First-principles data

- Co1 Cu2 Pt2 in R3m: MACE-MPA-0 (machine-learned potential) elastic tensor component C44 55.76 GPa, ν_VRH 0.333, polycrystalline longitudinal sound velocity 4.504 km/s, transverse acoustic velocity vT in polycrystalline form 2.253 km/s, Debye temperature from elastic constants 315.6 K
- AlB2-type HfB2, neutral interstitial B (B_i), Hf-rich case, periodic cell with 24 atoms: SCAN (remark: doubtful: it includes the strain energy of another functional's geometry) formation enthalpy 8.33 eV
- Al1 Au1 S2 in R-3m: GGA-PBEsol calculated max. energy gap near EF 1.433 eV, calculated occupied-unoccupied gap 1.433 eV
- BaRhGe3 in I4mm, (100) surface, 11.3 Å film: GGA-PBEsol surface energy 0.92 J/m^2